DFT results

1. Pb2TaRuO6 (R-3): SevenNet-l3i5 (machine-learned potential) min. optical phonon freq. at Γ (imag. as negative) 34.70 1/cm
2. 1T-cobalt diselenide, isolated sheet, 1 layer: r2SCAN+rVV10 electron work function 5.73 eV
3. La2YSc (Cm): GGA-PBEsol electronic density of states near the Fermi level (within about 0.4 eV) 1.477 states/eV per atom
4. ordered K2CuAs0.5Sb0.5 (Amm2), C substituting for As (C_As), 1 in 4: HSE calculated HOMO-LUMO energy gap ΔEHL 0.992 eV, net μ_spin per cell 1 Bohr magnetons, largest local magnetic moment (spin contribution) 0.333 Bohr magnetons
5. NiAl5(11-20) slab (P-3m1), 8.4 Å film: r²SCAN γ_surf 1.26 J/m2
6. PbGe3STe2Se (Cm): GGA-PBEsol mean atomic volume 25.0 A^3/atom
7. VCoAs (Pnma): GGA-PBEsol electronic density of states near the Fermi level (within about 0.4 eV) 0.913 states/eV per atom, near-EF spin polarization 20.55 %, largest local magnetic moment (spin contribution) 0.605 Bohr magnetons
8. L12 FePd3, Au substituting for Pd (Au_Pd), 1 in 24: WC (remark: doubtful) net μ_spin per cell 32.99 Bohr magnetons
9. ordered SrZn2Sn0.25Ge0.25Si1.5 (I-42m): BEEF-vdW (remark: doubtful: it includes the strain energy of another functional's geometry) ΔHf -0.26 eV/atom
10. TiCu3Zn4 (P4/mmm), Au substituting for Cu (site 2 of 3), 1 in 12: SevenNet-l3i5 (machine-learned potential) (remark: doubtful: it relaxed to a cell whose proportions differ from the given one's by over 8%) substitution energy E_sub -0.52 eV
11. W2VReS8 (Pmm2), Br substituting for S (site 4 of 4), 1 in 16: HLE17 calculated widest gap in the density of states around EF 0.488 eV, calculated HOMO-LUMO energy gap ΔEHL 0.000 eV
12. Pd3In2S2 (R-3m), neutral vacancy on the S sublattice (V_S), 28-atom cell, from the pure elements: GGA-PBEsol formation energy E_f 1.93 eV